Calculated properties

Within rev-vdW-DF2, F-precovered Ru(0001) (7.9 F per nm²) with adsorbed CH (supercell area of 1.02 nm²) (remark: this method missed its lab check on clean surfaces) is found to have a formation energy w.r.t. CH4(g) + H2(g) of 0.55 eV and a coverage-induced change in adsorption energy from the clean surface (positive if weaker) of 0.11 eV.
O-vacancy defect near the interface of an amorphous Al2O3 film on amorphous In3GaZn2O8 (at a depth of 4.2 Å in amorphous Al2O3 from interface 1, 3-fold coordinated by Al, EF = E_VBM of a-In3GaZn2O8, relative to molecular O2) was studied in HISS (remark: one site in one model; not converged with the cell's size; a lower structure may be missing; not checked against measurements), where its defect formation energy E_f for q = +2 equals -1.79 eV.
Within optB88-vdW//rev-vdW-DF2, CHNCH/CoSi2(111) (Si-terminated) (remark: the same calculation in rev-vdW-DF2 missed its lab check) is found to have a ΔEf (vs. CH4(g), NH3(g), H2(g)) of 3.34 eV.
Within rev-vdW-DF2, CH2NH2 on Co/Si-terminated CoSi(100) (remark: this method missed its lab check) is found to have a ΔEf (vs. CH4(g), NH3(g), H2(g)) of 0.22 eV.
Within DFT-r2SCAN, interstitial O in amorphous Ga-Zn oxide (Ga:Zn = 5:1) (at a site where it rests at charge 0 as a peroxide ion, with O bonded to Ga at 1.90 Å, and O bonded to Ga at 1.92 Å, Ga at 2.01 Å, Fermi level at the conduction band minimum, against ½O2) (remark: a learned potential made the glass; not checked against measurements, and a related check on crystals missed; a single hole may be bound too weakly; one site in one model) is found to have an E^f (q = -1) of -0.24 eV.
Within DD-PBE0, F on O's site in amorphous InGaZnO4 (at an O site originally bonded to Ga at 1.85 Å, Ga at 1.86 Å, Zn at 2.11 Å, Fermi level at the conduction band minimum, against ½F2 and ½O2) (remark: a learned potential made the glass; not checked against measurements; one site in one model; includes a lasting rearrangement of the glass) is found to have an E^f (q = -1) of -1.47 eV.
CH2CHCH adsorbed on Si-terminated t-MoSi2(112) was studied in RPBE//rev-vdW-DF2 (remark: the same calculation in rev-vdW-DF2 missed its lab check), where its formation energy w.r.t. CH4(g) + H2(g) equals 3.32 eV.
CH3N(CH2)CHCN(CH2)CH3 adsorbed on Ni-terminated δ-Ni2Si(100) (axes b < a < c) was studied in optB88-vdW//rev-vdW-DF2 (remark: the same calculation in rev-vdW-DF2 missed its lab check), where its ΔEf (vs. CH4(g), NH3(g), H2(g)) equals 6.29 eV.
Within rev-vdW-DF2, Mo/N-terminated β-Mo2N(001) with adsorbed Mo(HCl)(NH)Cl2 (remark: this method missed its lab check; some starts fell apart, so it may be short-lived) is found to have a formation energy relative to Mo(s), HCl(g), NH3(g) and H2(g) of -3.67 eV.
Within RPBE//rev-vdW-DF2, SiH2N(C(CH3)(NCH3))(CH3)* on Ir(111) (remark: the same calculation in rev-vdW-DF2 missed its lab check) is found to have a ΔE_form (ref. CH4(g), NH3(g), SiH4(g), H2(g)) of 4.35 eV.
CH3CH(CH3)O on N/Ti-terminated TiN(100) was studied in RPBE//rev-vdW-DF2 (remark: the same calculation in rev-vdW-DF2 missed its lab check), where its ΔEf (vs. CH4(g), H2O(g), H2(g)) equals 1.94 eV.
one N atom replacing one O atom in amorphous In-Ga-Zn oxide (In:Ga:Zn atomic ratio 2:1:2) (site: O, original coordination: 2 Zn (2.03, 2.08 Å) + 2 In (2.11, 2.25 Å), Fermi level: CBM, reference states: ½N2 and ½O2) was studied in HISS (remark: a learned potential made the glass; not checked against measurements, and a related check on crystals missed; a single hole may be bound too weakly; one site in one model), where its E^f (q = 0) equals 4.71 eV.